Simulation summary

Calculations on AlMe2Cl adsorbed on GaN(0001), with three F for every four top Ga atoms (non-dissociative adsorption, θ = 0.95 nm⁻²) with RPBE-D3//r2SCAN+rVV10 (remark: not checked against measurements; the slab has an unscreened polarization field; counts from the monomer, though the vapour can be largely dimers; at best metastable, as a reacted form is lower in r2SCAN+rVV10; a bond of the surface opens) yield an adsorption energy, negative when adsorption is favourable of -2.74 eV. With r2SCAN with semicore states, we obtain for a Ga atom (bonded to 4 O at 1.81 to 1.91 Å) in amorphous In-Ga-Zn oxide (In:Ga:Zn = 1:3:6) (defect-free, quenched sample 1) (remark: such values missed their lab check; a learned potential made the glass) a ⁷¹Ga quadrupolar coupling constant C_Q of -17.0 MHz. With r2SCAN ΔSCF, we obtain for the Mg_Si–H_i complex in 4H-SiC (4H polytype, charge -1, on the Si site with 4 C at 1.88 to 1.89 Å, atom: C with 3 Si at 1.80 to 1.83 Å and 1 Mg at 2.00 Å, 2.0 Å from the defect) (remark: such values missed their lab check) a C 1s binding energy shift with respect to the corresponding site in the pristine bulk of -1.59 eV, a C 1s BE shift referenced to the mean over C sites in the pristine host of -1.61 eV, an initial-state component of the carbon 1s XPS chemical shift, referenced to the same crystallographic site in the defect-free host of -1.60 eV and a ΔE_B(C 1s) due to final-state effects (vs. the same site in the pristine host) of 0.01 eV. With B3LYP-D4/C-PCM, we obtain for the reaction of HF2⁻ with the SiGe oxide model cluster GeF3-OSiH3 in water that breaks the Ge–O bond (3 additional explicit water molecules, 1 M etchant, associative mechanism) (remark: this method missed its lab check) a free energy difference at 25 °C between the two points that fix the ωB97M-V barrier (upper minus lower) of 52.0 kJ/mol. Calculations on the Cl⁻ + YCl2(AsH3)⁺ ion-pair channel of gas-phase YCl3(AsH3) under electron impact with CCSD(T)//ωB97X-D3(BJ) (remark: not checked against measurements) yield a thermochemical threshold at 0 K of 7.82 eV. With HSE06-D3(BJ)//r2SCAN+rVV10, we obtain for the reaction Hf(MeCp)2Me(OMe) → Hf(MeCp)2(OMe)* + Me* (Hf(MeCp)2Me(OMe) = methoxo(methyl)bis(methylcyclopentadienyl)hafnium) on amorphous TiO2 with 4.1 OH per nm² (1.46 nm² cell) (remark: r2SCAN+rVV10 missed its lab check on barriers; a lower path may exist; one patch of a glass that a learned potential made; the saddle covers only part of the step) an activation barrier relative to the adsorbed state of 0.98 eV and a ΔE‡ relative to the separated reactants of -0.81 eV. Calculations on an ordered monolayer of the amine C12H27N (R-NH2 → RNH2*, R = dodecyl) on pristine (001) facet of monoclinic-phase HfO2 (areal density 2.53 nm⁻², 2-molecule supercell) with rev-vdW-DF2 (remark: this kind of calculation missed its lab check; such tilts were far too large; includes a rearrangement of the surface) yield an average angle between the molecular tails and the surface normal of 65 degrees. Calculations on the gas-phase reaction GaMe2(iBu) → GaMe2 + iBu with ωB97M-V//PBE0-D3(BJ) (remark: not checked against measurements) yield a BDE_298 of 302.6 kJ/mol, a reaction free energy at 298 K and 1 bar of 249 kJ/mol, a reaction free energy at 500 K and 1 bar of 211 kJ/mol and a reaction free energy at 700 K and 1 bar of 172 kJ/mol. Calculations on the PH3⁺ + Al dissociation channel of gaseous Al(PH3)⁺ with ωB97M-V//ωB97X-D3(BJ) (remark: not checked against measurements) yield a dissociation energy (T = 0 K) of 4.91 eV. Calculations on a C atom (in CH3Ga; bonded to 3 H and Ga) of reacted GaMe3 (split into CH3Ga (on Ni and Si) and 2 × CH3 (on Si)) on bare NiSi(010), in the setting Pnma, whose b is the shortest axis (coverage 0.89 per nm²) with PBEsol ΔSCF on r2SCAN+rVV10 geometries (remark: its lab check passed, but had no case like this; the thin slab distorts; the surface is metastable, as it has a lower form; other products may be lower) yield a C 1s core-level binding energy relative to E_F (calibrated against one experimental peak) of 283.62 eV. Calculations on the asymmetric 41.0° grain boundary (1 -11 7)/(3 -3 1) (Σ57) in CsCl-type NiAl with r2SCAN (remark: not checked against measurements) yield a γ_GB of 1.41 J/m2. Calculations on an In atom (bonded to 6 O; 2.83 Å from the defect) at interstitial H (charge -1; as a hydroxyl; nearest metals Zn at 2.5 Å, Zn at 2.6 Å, In at 2.6 Å, In at 2.8 Å and Ga at 2.9 Å) in amorphous InGaZnO4 with HSE06 on r2SCAN geometries (remark: such values missed their lab check, which had only other elements; a learned potential made the glass; metals trap two of the electrons, and in HSE06 such forms are almost never as stable as charge +1; includes a lasting rearrangement of the glass) yield a ¹¹⁵In nuclear quadrupole coupling constant (C_Q) of -189 MHz. With ωB97M-V//ωB97X-D3(BJ), we obtain for the gas-phase dissociation ZnFCl⁻ → ZnCl⁻ + F (remark: not checked against measurements) a dissociation energy (T = 0 K) of 4.01 eV. Calculations on the reaction CHCO* → CH* + CO* on Co(0001) with rev-vdW-DF2 (remark: not checked against measurements) yield a reaction energy at infinite separation of the adsorbed species of -0.47 eV. Calculations on O-site vacancy in amorphous quaternary In–Ga–Zn–O, In:Ga:Zn = 2:3:1 (174-atom cell, configuration 3, Fermi energy at the conduction band edge, ½O2 reference) with r2SCAN (remark: a learned potential made the glass; not checked against measurements) yield an E_f + E_m (lowest formation energy, long-range migration barrier), q = +2 of 3.56 eV. With RPBE + transition-state theory with a kT/h prefactor, we obtain for an As dangling bond (backed by one As, one Ga and one In) near the interface of Al2O3 on As-terminated In0.5Ga0.5As(001) (1.4 Å into the In0.5Ga0.5As from interface 2, the lower As-terminated (001) face of In0.5Ga0.5As against Al2O3, total charge 0, reaction: As-H → bare As + H on a nearby anion) (remark: one path at one site in one model; not checked against measurements) a log10(k_f/s⁻¹) with zero-point energy correction at 125 °C of 6.7 and a log10(k_f/s⁻¹) with zero-point energy correction at 400 °C of 9.5.